La2Co3AgSi4 (lanthanum cobalt silver silicide) (C222) | AM05 (remark: doubtful: it includes the strain energy of another functional's geometry) | formation energy referenced to the I4/mmm phases of LaAg2Si2 and LaCo2Si2 80.57 meV atom⁻¹
As2 Be1 Ge2 Mg1 P2 (C2) | r²SCAN | volume per atom 20.9 Å³/atom
Pb2 S1 Se4 Te1 Zn4 (Cm) | PET-MAD-S 1.6 (machine-learned potential) | lowest zone-centre optic mode frequency (negative when imaginary) 24.60 cm⁻¹
3R-MoS2 (R3m) | rVV10 | lowest zone-centre optic mode frequency (negative when imaginary) 269.8 cm⁻¹